Calculations on δ2-molybdenum mononitride with DFT (PBE) yield a ΔHf of -0.5 eV per atom. In experiments on MoN (phase not stated), the formation enthalpy is -17 kcal/mol.
With DFT (PBEsol), we obtain for P4V3W (P-3m1, trigonal) a ΔHf of -0.8 eV per atom.
Calculations on BST50 (BaSrTi2O6) (Pm, monoclinic) (ε_[010] = +2.25%, uniaxial) with DFT (PBE) (remark: doubtful: the cells may differ in a second way, such as a distortion that only some of them made, so their differences needn't come from the stated change) yield a hole effective mass (harmonic mean over directions) of 1.173 m_0.
With DFT-LDA, we obtain for manganese nickel nitride (Mn3NiN) (Pm-3m, cubic) an average DOS within approximately ±0.2 eV of the Fermi level of 1.158 states/eV per atom.
Calculations on Si4CSn3 (Pm) (+1% uniaxial strain along [010]) with DFT-LDA yield a calculated band gap of 0.0 eV.
Calculations on rock-salt lanthanum monotelluride with MS2 yield an average DOS within approximately ±0.2 eV of the Fermi level of 0.641 states/eV per atom and a mean Fermi velocity ⟨vF⟩ of 7.062 10⁵ m/s.
With rev-vdW-DF2, we obtain for cubic SrZrO3 (Pm-3m) a calculated band gap of 3.3 eV.
Calculations on AlBiLa2O6 (P4/mmm, tetragonal) with r2SCAN meta-GGA yield a ΔHf of -2.6 eV per atom.
Calculations on HgZnSTe (Pmm2) (+0.8% biaxial strain in the (001) plane) with PET-OMat-S+D3(BJ) (machine-learned potential) yield a mean atomic volume of 27 Å3/atom.
Calculations on ordered Ta0.5Nb0.5C (P-6m2, hexagonal) (ordered P-6m2 structure with 25% unlike-atom pairs) with DFT (PBE) yield a mean atomic volume of 12 Å3/atom.
With SevenNet-0 (machine-learned potential), we obtain for CuRuZn4 (P6/mmm, hexagonal) a mean atomic volume of 14 Å3/atom.
With DFT (PBE), we obtain for trigonal Te (P3121) (+0.5% biaxial strain in the (0001) plane) a cell parameter a of 4.538 Å, a cell length c of 5.937 Å, a volumetric mass density of 6.005 g/cc, a mean NN distance of 2.888 Å, a smallest first-neighbour distance of tellurium of 2.888 Å and a longest Te–neighbour distance in the first coordination sphere of 2.888 Å. As measured, unstrained Te (hex, P3121) has a = 4.45 Å. As measured, unstrained Te (hexagonal-rhombohedral, metallic, P3121) has a density of 6.24 g/cm³.
Calculations on a 2D form of gallium selenide (GaSe) (under an in-plane biaxial strain of +1.6%) with DFT (PBE) yield an elastic strain energy of 3.711 meV/atom and an average in-plane stress (tensile positive) of 1.273 N/m.
Calculations on HfTi3AlN3 (P-3m1) (+3.6% uniaxial strain along [0001]) with PET-OMat-S (machine-learned potential) yield a mean atomic volume of 12 Å3/atom.
Calculations on MoSSe (P-3m1, trigonal) (under uniaxial strain of +4.5% in the [0001] direction, other dimensions fixed) with PBE0 yield a calculated direct band gap of 2.931 eV.
Calculations on ordered CuS0.5Se0.5 (P3m1, trigonal) (ε_[0001] = -0.75%, uniaxial) with MACE-MPA-0 (machine-learned potential) yield a mean atomic volume of 19 Å3/atom.
Calculations on Al6TaTi (Cmmm, orthorhombic) with EAM (force field) yield a mean atomic volume of 17 Å3/atom.
Calculations on manganese selenide (MnSe) (P63/mmc, hexagonal) with HSEsol (remark: not the ground state) yield a magnetization M of 2.5 μB/atom.
With DFT (PBE), we obtain for ordered CdS0.6Te0.4 (I-4m2, tetragonal) a conduction-band effective mass of 0.07 m_0.
With r2SCAN meta-GGA, we obtain for Cu4ICl3 (P-43m) (-2% biaxial strain in the (111) plane) a conduction-band effective mass of 0.26 m_0.
With DFT (PBEsol), we obtain for sodium niobate (NaNbO3) (Amm2, orthorhombic) a conduction-band effective mass of 0.48 m_0.
Calculations on O4Pd2Si (Fd-3m, cubic) with WC yield an average DOS within approximately ±0.4 eV of the Fermi level of 1.037 states/eV per atom.
Calculations on Ag2CuIn (Pmn21) with PET-OMAD-S (machine-learned potential) yield a bulk modulus K of 102 GPa.
Calculations on GeNi3RuSi3 (Pm, monoclinic) with DFT-LDA yield a mean atomic volume of 12 Å3/atom.